At the r2SCAN+D4 level, Sb$_{4}$As$_{2}$Te$_{3}$ (P$\bar{3}$m1) shows a volumetric mass density of 6.37 g/cm3, a ΔE vs. competing phases of 30 meV atom⁻¹ and a D(E$_{F}$) of 0.05 per eV per atom.
At the DFT-r2SCAN level, LiAl2O3F (R-3m) shows a volumetric mass density of 3.30 g/cm3 and an energy of cohesion of 5.74 eV per atom.
At the r2SCAN+U level, NiWSiO$_{6}$ (Cc) shows a ΔE$_{f}$ of -2.25 eV per atom.
According to DFT-r2SCAN, molybdenum gallium boride (Mo$_{3}$Ga$_{2}$B$_{4}$) (Pmmm) has a ΔE$_{f}$ of -0.32 eV per atom.
According to r2SCAN+U+rVV10, nickel niobium fluoride (NiNbF$_{8}$) (C2/m) has a ΔE$_{f}$ of -2.64 eV per atom.
At the DFT-r2SCAN level, gallium niobium oxide (GaNbO$_{3}$) (C2/m) shows a volumetric mass density of 4.84 g/cm3, a ΔE vs. competing phases of 68 meV atom⁻¹ and an energy of cohesion of 5.87 eV per atom.
According to r2SCAN+U, a (100)-oriented α-manganese(II) orthogermanate surface has an E$_{surf}$ of 0.81 J/m2.
At the DFT-r2SCAN level, strontium nickel zinc antimonide (Sr$_{3}$NiZn$_{2}$Sb$_{4}$) (P$\bar{1}$) shows a ΔE$_{f}$ of -0.78 eV per atom.
At the DFT-r2SCAN level, the (001) surface of K3Na2SiP3 (Cmce) shows an E$_{surf}$ of 0.20 J/m2.
According to r2SCAN+U, MnVO3 (P-1) has a volumetric mass density of 4.82 g/cm3 and a ΔE vs. competing phases of 13 meV atom⁻¹.
At the DFT-r2SCAN level, the Ca-Ta-Ni compound CaTa$_{2}$Ni$_{4}$ (P4/mmm) (remark: the magnetic order is undecided) shows a highest magnetic moment on any atom of 0.17 μ_B and an abs((N_↑ − N_↓)/(N_↑ + N_↓)) at E$_{F}$ of 2 %.
According to r2SCAN+rVV10, bismuth scandium iridium oxide (BiScIrO$_{6}$) (P321) has a magnetic moment of 0.00 μB per atom.
At the r2SCAN+U level, CoO2 (Fd-3m) shows a highest magnetic moment on any atom of 1.06 μ_B, a J$_{s}$ of 0.00 T and an energy advantage of parallel spin alignment over the best alternative arrangement of -20 meV per magnetic atom.
According to DFT-r2SCAN, aluminum rhodium oxide (Al$_{2}$RhO$_{5}$) (Cmcm) has a ΔE$_{f}$ of -2.27 eV per atom.
According to DFT-r2SCAN, yttrium cobalt silicide (Y$_{4}$CoSi$_{2}$) (P2$_{1}$) has a mean atomic volume of 23.4 Å^3/atom.
At the r2SCAN+rVV10 level, yttrium bismuth oxide (Y$_{3}$BiO$_{6}$) (P$\bar{1}$) shows a mean atomic volume of 15.2 Å^3/atom.
According to DFT-r2SCAN, indium tungsten nitride (InWN$_{3}$) (P1) has a ΔE$_{f}$ of -0.24 eV per atom.
At the DFT-r2SCAN level, magnesium scandium telluride (Mg$_{2}$Sc$_{2}$Te$_{5}$) (Cm) shows a magnetic moment of 0.00 μB per atom.
According to DFT-r2SCAN, La5Rh3Se2 (R-3m) has a volumetric mass density of 7.12 g/cm3, a ΔE vs. competing phases of 57 meV atom⁻¹ and a D(E$_{F}$) of 0.32 per eV per atom.
At the r2SCAN+U level, ruthenium vanadium oxide (Ru$_{2}$VO$_{5}$) (Cmcm) shows a magnetic moment of 0.00 μB per atom.
At the r2SCANh level, Ba3Sm2O6 (R-3c) shows a volumetric mass density of 6.58 g/cm3 and a ΔE vs. competing phases of 50 meV atom⁻¹.
At the r2SCAN+rVV10 level, molybdenum platinum phosphide (MoPt$_{3}$P$_{5}$) (Pca2$_{1}$) shows a ΔE$_{f}$ of -0.59 eV per atom.
At the DFT-r2SCAN level, CuZn2O3 (Pm) shows a mean atomic volume of 11.4 Å^3/atom.
According to DFT-r2SCAN, NaFeO$_{2}$ (sodium ferrite) (P31c) has a ΔE$_{f}$ of -1.71 eV per atom. In the lab, Na2Fe2O4 (phase not stated) shows a formation enthalpy of -1330.5 kJ/mol, or -1.7237 eV/atom (298 K).